Compound, Symmetry, Case, Functional, Remark, Result
TiNi5Cu2, I4/mmm, +0.8% biaxial strain in the (001) plane, r2SCAN+rVV10, "doubtful: the average over energy may be far from the value at the Fermi level itself, and can even change the other way", density of states within about 0.2 eV of the Fermi level 0.673 states/eV per atom
NbWAu8 intermetallic, P4/m, -, WC, -, calculated band gap 0.00 eV
chromium gallium nitride (Cr2GaN), R3m, -, OFR2, doubtful: it includes the strain energy of another functional's geometry, energy relative to the P63/mmc structure 31.49 meV/atom
Cs2NiBrCl5, I4mm, "biaxial ε∥ = +1.2%, (001) plane", HSE06 hybrid DFT, doubtful, hole mass (harmonic mean over directions) 1.888 m_e
V4Zr, I4/m, -, PET-OMat-S (machine-learned potential), -, bulk modulus 131 GPa
C9H11ClN2O, P-1, 2 GPa, HISS, -, calculated smallest direct gap 3.829 eV
Pr2Fe2O3Se2, I4/mmm, -, DFT (PBEsol), -, volume 15.4 Å³ per atom
lead cadmium telluride (Pb3CdTe4), R-3m, "biaxial ε∥ = +1.2%, (0001) plane", HSE06 hybrid DFT, -, calculated band gap 0.88 eV
Si2CP4, Aea2, -, HSE06 hybrid DFT, -, lattice constant a 6.292 Å; lattice constant b 15.76 Å; lattice constant c 5.873 Å; density 2.192 g/cm³; mean distance to the nearest neighbour 1.988 Å; shortest distance from C to its first shell of neighbours 1.626 Å
manganese iron hafnium silicide (MnFeHfSi2), I-4m2, -, r2SCAN meta-GGA, -, density of states within about 0.2 eV of the Fermi level 0.410 states/eV per atom; spin polarisation near the Fermi level 27.98 %; largest spin moment on one atom 2.774 μB
B27-TiB, -, "biaxial ε∥ = +2.4%, (010) plane", DFT (PBEsol), -, "density of states within about 0.2 eV of the Fermi level 0.527 states/eV per atom; energy relative to the unstrained cell 18.72 meV/atom; mean in-plane stress, positive in tension 11.54 GPa"
C18H16O4S2, P21/c, -, HSE06+D3, -, electron effective mass 7.10 electron masses
AlB4N5, I-4, "+3% uniaxial strain along [001], other dimensions held", PET-MAD-S 1.6 (machine-learned potential), -, "energy relative to the unstrained cell 11.53 meV/atom; uniaxial stress, positive in tension 17.77 GPa"
C4H16Cl6N2Pt, Immm, -2.4% uniaxial deformation along [100], r2SCAN+rVV10, -, volume 13.0 Å³ per atom
Nb3Mo2Al intermetallic, P4/mmm, -, HSE06 hybrid DFT, -, volume 16.6 Å³ per atom
MnFe8Pt2Pd intermetallic, Amm2, shear strain of +4.5% between the [001] and [010] directions, DFT (PBEsol), "not the ground state; doubtful: the cells may differ in a second way, such as a distortion that only some of them made, so their differences needn't come from the stated change", density of states within about 0.4 eV of the Fermi level 1.206 states/eV per atom
ordered GaTe0.5S0.5, P-6m2, "P3m1 site ordering, fraction of unlike pairs = 0%", MACE-MPA-0+D3(BJ) (machine-learned potential), -, formation energy -0.47 eV per atom
ordered Mg0.25Cd0.75S0.75Se0.25, Fmm2, -, MACE-MPA-0 (machine-learned potential), -, volume 20.9 Å³ per atom
CSe2, Pa-3, 1 GPa, HSEsol, -, calculated smallest direct gap 3.236 eV
Fr3YLu2S6, C2/m, -, DFT (PBEsol), -, volume 27.9 Å³ per atom
niobium molybdenum chromium nitride (NbMoCr2N2), P4mm, "biaxial ε∥ = -1.5%, (001) plane", WC, -, density of states within about 0.2 eV of the Fermi level 0.411 states/eV per atom
tungsten vanadium sulfide (W3VS8), P-6m2, lattice parameters set to W3VSe8 values, rev-vdW-DF2, -, density of states within about 0.4 eV of the Fermi level 0.160 states/eV per atom; spin polarisation near the Fermi level -32.58 %; largest spin moment on one atom 0.799 μB
V4Pd intermetallic, Fmmm, 8 GPa, SevenNet-l3i5 (machine-learned potential), -, volume 13.4 Å³ per atom
BaZr4O9, Pmmn, on the lattice of BaTi4O9, r2SCAN meta-GGA, -, mean distance to the nearest neighbour 2.025 Å; mean distance from the Zr site to its 6 nearest neighbours 2.095 Å